DFT results

[G0W0 with the Bethe-Salpeter equation (from r2SCAN)] MgIn2S4 (Fd-3m): calculated optical gap by G0W0 and the Bethe-Salpeter equation = 2.96 eV, energy of the lowest direct exciton by G0W0 and the Bethe-Salpeter equation = 2.96 eV, calculated binding energy of the exciton that the optical gap counts = 0.16 eV
[G0W0 with the Bethe-Salpeter equation (from r2SCAN)] orthorhombic ReO2F3 (Cmce): calculated optical gap by G0W0 and the Bethe-Salpeter equation = 3.43 eV, energy of the lowest direct exciton by G0W0 and the Bethe-Salpeter equation = 3.43 eV, calculated binding energy of the exciton that the optical gap counts = 3.73 eV
[G0W0 with the Bethe-Salpeter equation (from r2SCAN)] trigonal K4Hf5O12 (P-3m1): calculated optical gap by G0W0 and the Bethe-Salpeter equation = 4.96 eV, energy of the lowest direct exciton by G0W0 and the Bethe-Salpeter equation = 4.96 eV, calculated binding energy of the exciton that the optical gap counts = 0.43 eV
[G0W0 with the Bethe-Salpeter equation (from r2SCAN)] orthorhombic Nd2NCl2F (Ibam) (remark: estimated for the indirect exciton, with the direct one at 3.95 eV; 4f levels left out): calculated optical gap by G0W0 and the Bethe-Salpeter equation = 3.83 eV